Calculated properties

Q: What does r2SCAN+rVV10 give for CsNdCuTe3 [Cmcm]?
A: The mean atomic volume is 35.7 A^3/atom.

Task: estimate the DFT-r2SCAN result for Ca4Mn4Sn3Sb [P4mm].
Answer: B_0 49 GPa

Task: estimate the DFT-r2SCAN result for the Ca2Sc4O7 (-112) surface [P-1].
Answer: E_surf 0.83 J/m^2

Q: What does DFT-HSE06 give for LuBi3O6 [R-3]?
A: The calculated band gap E_g is 3.45 eV.

Q: What does r2SCAN+rVV10 give for the LiLa3Y3Al3Te2Se12 (11-21) surface [P3]?
A: The E_surf is 0.72 J/m^2.

Q: What does DFT-r2SCAN give for NaBa2WO4N [P4mm]?
A: The shear modulus is 46 GPa and the Young modulus is 117 GPa.

Task: estimate the DFT-HSE06 result for bismuth indate [R3c].
Answer: calculated band gap E_g 4.39 eV

Q: What does r2SCAN+rVV10 give for Na2PdH4 [I4/mmm]?
A: The formation enthalpy is -0.30 eV per atom.

Q: What does r2SCAN+U, at 300 K with vibrations give for SrMn2O3 [P-3m1]?
A: The r2SCAN+U volume at 300 K including vibrational effects is 12.98 A^3/atom.

Task: estimate the DFT-r2SCAN result for BaGa2Si4 [Cmc2_1].
Answer: B_0 72 GPa

Q: What does G₀W₀@r2SCAN give for rubidium tin trichloride [Pnma] (gap: G0W0)?
A: The calculated minimum direct G0W0 band gap without excitonic effects is 5.23 eV.

Task: estimate the isotropic Eliashberg theory in PBEsol result for Sc4Tc3Ni [Im-3m].
Answer: isotropic Eliashberg T_c 9.6 K

Q: What does r2SCAN with the gap of HSE06, with independent particles give for Mg7CrSn4N12 [Pmn2_1]?
A: The k_film(193 nm) is 1.23 and the Re(ñ) of the film at 193 nm is 2.37.

Q: What does DFT-HSE06 give for Cd7Ga3Sb3S7 [Pmm2] (carriers: holes) (remark: or more)?
A: The maximum effective mass of holes over all directions with the HSE06 hybrid functional is 50 m0.

Q: What does vdW-DF3-opt2 give for zinc pertechnetate [P-3]?
A: The mean atomic volume is 15.7 A^3/atom.

Task: estimate the DFT-r2SCAN result for Zr3AlSi2N [Fd-3m].
Answer: total magnetic moment per atom 0.00 μB per atom

Q: What does DFT-r2SCAN give for Mn3RhPd2 [C2/m] (remark: the magnetic order is undecided)?
A: The total magnetic moment per atom is 0.00 μB per atom.

Q: What does DFT-r2SCAN give for MgHg4Cd3 [I4/mmm]?
A: The mean atomic volume is 22.5 A^3/atom.

Q: What does DFT-PBEsol give for MgZr4N6 [C2/m]?
A: The B_0 is 187 GPa.

Q: What does DFT-r2SCAN give for L12 FePd3?
A: The shear modulus is 72 GPa and the Young modulus is 192 GPa.

Q: What does r2SCAN+U give for MgNiO2 [P4/nmm]?
A: The mean atomic volume is 9.2 A^3/atom.

Task: estimate the PBEsol, with the gap widened to HSE06's result for Na2PtH4 [I4/mmm] (carriers: electrons).
Answer: ε_∞ (scissor-corrected to the HSE06 gap) 3.3 and static dielectric constant ε_0 with a scissor correction to the HSE06 gap 6.5

Task: estimate the DFT-r2SCAN result for TaNb5Sn2 [P-4m2].
Answer: formation enthalpy -0.20 eV per atom

Task: estimate the DFT-r2SCAN result for the half-Heusler HfIrSb (331) surface [F-43m] (remark: may be polar).
Answer: E_surf 1.93 J/m^2